Computed values

formula & space group & case & functional & remark & result \\
\hline
GaN (P63mc) at a doping level of 1.2×10²¹ cm⁻³ (2.78% substitution of Ga by Pb) & - & periodic array of neutral dopants, at the undoped r2SCAN lattice, no spin-orbit coupling & LAK on r2SCAN geometries & not checked against measurements & ΔE$_{VBM}$ (doped minus undoped, host cores aligned) 0.012 eV; VBM spectral weight 92 %; projection of the VBM state onto Pb 1.1 %; VB edge exchange splitting (minority spin minus majority spin) 0.055 eV \\
GaN (P63mc) at a doping level of 1.2×10²¹ cm⁻³ (2.78% substitution of Ga by B) & - & periodic array of neutral dopants, at the undoped r2SCAN lattice, no spin-orbit coupling & LAK on r2SCAN geometries & the same calculation in HSE06 missed its lab check & theoretical doping-induced band gap change between the host-like band edges -0.066 eV \\
hafnium zirconium oxide (HfZrO$_{4}$) & No. 7 & H$_\text{i}$-Y$_\text{Hf}$ complex, polar orthorhombic phase, Hf and Zr in alternate (001) planes, charge -1, spin 1/2, about C1 symmetry, nucleus: O with 2 Zr at 2.11 to 2.30 Å and 2 Hf at 2.13 to 2.20 Å, 2.3 Å from the atom with the most spin & HSE & this charge is never the stable one & oxygen-17 hyperfine interaction tensor eigenvalue closest to zero -3.77 MHz; ¹⁷O principal hyperfine coupling constant (middle by magnitude) -4.19 MHz; largest-magnitude principal value of the ¹⁷O hyperfine tensor -13.5 MHz; core spin-polarisation contribution to A$_{iso}$(¹⁷O) 1.58 MHz \\
clean AlSb(110) & - & neutral Te atom on Sb's site, 1.61 nm² cell & r2SCAN+rVV10 & this method missed its lab check; may include the trapping of the dopant's carrier; the reference's carrier lies at the surface, so it depends on that one's depth & segregation energy from the sixth atomic layer to the top atomic layer, negative if favourable -0.77 eV; ΔE$_{seg}$ from layer 6 to layer 2, negative when the atom prefers layer 2 -0.17 eV; segregation energy from the sixth atomic layer to the third atomic layer, negative if favourable -0.29 eV; energy change on moving the atom from the sixth to the fourth layer -0.22 eV \\
hydrogen-covered (100) face of Si$_{0.5}$Ge$_{0.5}$ (2×1 phase, one H bound to each dimer atom) & - & band of the scissor of CH2 bonded to C and N (mixed with the antisymmetric deformation of CH3 bonded to C; 2 modes per cell) at the reacting site after the step Si-H* + Hf(NEtMe)4 → Si-Hf(NEtMe)3* + HNEtMe, 1.2 nm² cell & r2SCAN+rVV10 & not checked against measurements; one random arrangement of the alloy; the product may have lower forms & integrated IR absorption intensity per cell, polarised along the surface normal 0.3 km/mol \\
amorphous GaZnO_x (Ga/Zn = 2/1) & - & O atom (bonded to 2 Ga and 1 Zn at 1.84 to 1.99 Å) (the lower in coupling of 2 such), defect-free, quenched sample 4 & r²SCAN & such values missed their lab check; a learned potential made the glass & nuclear quadrupole coupling constant C_Q of ¹⁷O 4.19 MHz; quadrupole asymmetry parameter η 0.67 \\
niobium carbide (NbC) & No. 225 & point defect Os$_\text{Nb}$ & RPBE on r2SCAN geometries & not checked against measurements; the ideal crystal is unstable in this method & dissolution energy of Os with elemental bulk Os and Nb as reference states 3.67 eV \\
Al(CH3CH(CH2)CH3)2(CH2CHCH2) adsorbed on Al-terminated Ni2Al3(10-11) & - & - & r2SCAN+rVV10//rev-vdW-DF2 & the same calculation in rev-vdW-DF2 missed its lab check; some starts fell apart, so it may be short-lived & energy of adsorption (negative = exothermic) -2.54 eV; formation energy, ΔE$_{form}$, using solid Al, CH$_{4}$ gas and H$_{2}$ gas as references 6.90 eV \\
amorphous mixed oxide of indium, gallium and zinc in the atomic proportions 2:3:1 & - & O atom (bonded to 2 In, 1 Ga and 1 Zn at 1.89 to 2.43 Å), defect-free, quenched sample 5 & HSE06 on r2SCAN geometries & such values missed their lab check; a learned potential made the glass & nuclear quadrupole coupling constant C_Q of ¹⁷O -3.72 MHz \\
bare Re(0001) & - & reaction NH3 → NH2* + H* (dissociative adsorption), 1.05 nm² cell & RPBE//r2SCAN+rVV10 & not checked against measurements & adsorption energy of the reactant before it reacts (negative values mean binding) -0.61 eV; reaction energy with the separated reactants as the zero of energy, to the product -0.69 eV; reaction energy relative to the separated reactants, product at the best site found -0.83 eV \\
cyclo[CH2CH2CH2CH2CH2CH2CH2CH] adsorbed on Al/Cu-terminated η2-CuAl(001) (axes b < c < a) & - & - & rev-vdW-DF2 & - & Bader net charge Q$_{ads}$ -0.75 e; ΔΦ$_{ads}$ at an area of 1.23 nm² per adsorbate -0.15 eV; wavenumber of the stiffest harmonic adsorbate mode 2986 cm-1 \\
amorphous InGaO_x (In/Ga = 1/2) & - & In atom (bonded to 5 O; 3.20 Å from the defect) at interstitial H (charge +1; as a hydroxyl; nearest metals Ga at 2.4 Å, In at 2.6 Å, Ga at 3.1 Å, Ga at 3.2 Å and In at 3.2 Å) & HSE06 on r2SCAN geometries & such values missed their lab check, which had only other elements; a learned potential made the glass; includes a lasting rearrangement of the glass & QCC C_Q for In-115 171 MHz \\
an intermediate of the gas-phase ligand exchange W(CH3)3Br2 + Al(CH3)3 → W(CH3)4Br + Al(CH3)2Br & - & doublet, with both the old and the new bonds & PW6B95-D3(BJ)//ωB97X-D3(BJ) (ωB97X-V for some structures) & not checked against measurements; strong spin-orbit coupling is left out & H(298 K) − ΣH(free reactants, 298 K) -35.5 kJ mol⁻¹ \\
O vacancy with added H and OH near the interface of SiO2 on the polar faces of 4H-SiC & - & 0.7 Å into the amorphous SiO2 from interface 2, the C face, (000-1), of 4H-SiC against SiO2 & r²SCAN & one site in one model; its depth differs with its charge; this method missed its lab check & O–H bond length in charge state 0 0.966 Å; oxygen–hydrogen harmonic stretching wavenumber, charge state 0 3714 cm-1; O-H stretch wavenumber with anharmonic correction, charge 0 3507 cm-1; harmonic O-D stretch wavenumber at charge state 0 2704 cm-1; anharmonic ν(O-D), q = 0 2594 cm-1 \\
Si(100)-2×1 surface saturated with H–Si–Si–NH$_{2}$ dimers, all oriented the same way within a row & - & N atom (in N2, which has no bond to the surface; bonded to N; one of 2 alike) of reacted N2O (split into N2 (with no bond to the surface) and O (on Si)), coverage 0.85 per nm² & r2SCAN ΔSCF on r2SCAN+rVV10 geometries & other products may be lower; less sure, as electrons probably drifted into a level that the hole pulls down; a charge-transfer final state, so the main line may lie higher & N 1s core ionization energy (relative to the vacuum level of the surface with no adsorbate, calibrated using one experimental peak) 405.49 eV \\
interstitial O in the subsurface of Ni/Si-terminated NiSi(010) & - & axes b < a < c, the most weakly bound atom of an adsorbed layer of 5.2 O atoms/nm² (3 per cell), with the others left on the surface, most stable site 2.15 to 4.3 Å deep & rev-vdW-DF2 & metastable, as a structure with a displaced host atom lies lower & h_O above the clean-surface top atomic plane -3.07 Å; distance between O and the closest Si atom 1.71 Å; distance between O and the closest Ni atom 2.02 Å; distance from O to its nearest O neighbor in the adlayer 5.28 Å; net Bader charge of O -1.50 e \\